Task: estimate the r²SCAN result for neutral Li_i in yttrium fluoride (P-3c1, No. 165) (F-rich environment, 24 atoms per supercell).
Answer: energy of formation 2.50 eV

Task: estimate the HSE06 result for BeZn3HgTe5 (P1, No. 1).
Answer: average distance d_avg from Hg to the 4 nearest atoms 2.819 Å

Task: estimate the LDA result for CuZnAs (110) (F-43m, No. 216) (6.1-Å-thick slab) (remark: doubtful: it includes the strain energy of another functional's geometry).
Answer: surface energy per unit area 1.02 J m⁻²

Q: What does PBEsol give for neutral Fe_P (site 2 of 2) in Mn3FeP2 (Pmc21, No. 26) (24-atom supercell)?
A: The near-Fermi-level density of states (DOS, window half-width ≈ 0.4 eV) is 0.897 states/eV per atom, the spin polarization P close to the Fermi level is -1.58 %, the total spin moment per cell is 1.297 Bohr magnetons and the largest on-site spin moment is 2.343 Bohr magnetons.

Q: What does HSE06 give for AgSn2Sb (11-20) (R-3m, No. 166) (8.4-Å-thick slab)?
A: The vacuum work function is 4.25 eV.

Q: What does PBEsol give for Mg3SSe2 (Immm)?
A: The V/N is 19.3 Å3/atom.

Task: estimate the PBEsol result for a (001) slab of MgAs2 (approx. thickness 8 Å, P instead of the outermost As).
Answer: mean nearest-neighbour (NN) spacing 2.426 Å, thickness t measured between outermost atomic centres 6.604 Å and substituent–host nearest-neighbor distance in the film 2.278 Å

Q: What does HSE06 give for a (010) slab of Li2TlCl3 (thickness t ≈ 8 Å (ordered-cell indices), Rb substitution at the outermost Tl sites)?
A: The VBM depth below vacuum is 6.57 eV.

Q: What does SevenNet-0 (machine-learned potential) give for CoPdNi2 (P-6m2, No. 187)?
A: The shear modulus (VRH average) is 61.14 GPa, the VRH Young's modulus is 166.1 GPa, the elastic stiffness constant C11 is 286.2 GPa, the elastic stiffness constant C12 is 184.2 GPa, the elastic stiffness constant C13 is 110.6 GPa and the elastic stiffness constant C33 is 374.0 GPa.

Task: estimate the AM05 result for neutral Sn_Sc in Sc6Sn2O (P-3m1, No. 164) (relative to the pure elements, supercell of 27 atoms) (remark: doubtful: it includes the strain energy of another functional's geometry).
Answer: energy of formation 0.57 eV

Task: estimate the PBEsol result for Ta_Cu in L12-ordered Au3Cu (substituted fraction x = 1/8).
Answer: substitution energy E_sub 0.62 eV

Task: estimate the LDA result for the (10-10) surface of Ca3PtAl3Sn2 (P-62m) (18.8 Å film) (remark: doubtful: it includes the strain energy of another functional's geometry).
Answer: surface energy per unit area 1.05 J m⁻²

Task: estimate the PET-OMat-S (machine-learned potential) result for KLiS (P63/mmc, No. 194).
Answer: V/N 23.2 Å3/atom

Task: estimate the r²SCAN result for TaPd (100) (P4/nmm, No. 129) (4.9-Å-thick slab).
Answer: vacuum work function 4.13 eV

Q: What does optB86b-vdW give for a neutral Pb vacancy (next to 7 F) in Pb7F12Cl2 (P-6) (42-atom cell) (remark: doubtful)?
A: The calculated widest gap in the density of states around EF is 2.603 eV.

Q: What does r²SCAN give for neutral V_Ni in Ta2Pd9Ni (P4/mmm, No. 123) (48-atom supercell)?
A: The near-Fermi-level density of states (DOS, window half-width ≈ 0.4 eV) is 0.331 states/eV per atom, the spin polarization P close to the Fermi level is -25.90 % and the largest on-site spin moment is 1.300 Bohr magnetons.